Computed values

Task: estimate the DD-r²SCAN result for Ga_In–Ga_In in c-In2O3 (lowest formation energy configuration for each q) (remark: the pair may not be bound; not checked against measurements).
Answer: transition level above valence band (+1/0) 1.08 eV, pressure coefficient of the transition level's height above the valence band (+1/0) -17 meV/GPa and pressure coefficient of the transition level's depth below the conduction band (+1/0) 53 meV/GPa

Task: estimate the HSE06 result for interstitial O atom in the vicinity of the a-Al2O3/a-InGa3Zn2O8 interface (interface 1, depth 5.8 Å (a-InGa3Zn2O8), coordinated by 1 O at charge +2 and by 1 Ga, 2 In, 1 Zn at charge -2) (remark: one site in one model; the defect moves or rebonds away from this site; this method missed its lab check).
Answer: effective correlation energy U (charge +1) 0.20 eV